Calculated properties

atomic B on the ferromagnetic Co(0001) surface, B coverage 2.1 atoms/nm², lowest-energy site
functional: rev-vdW-DF2
B height above the topmost atoms of the clean surface: 1.16 Å
shortest B–Co distance: 1.88 Å
atoms-in-molecules (AIM) charge of boron: -0.01 e
change in the slab's magnetic moment: -1.5 μB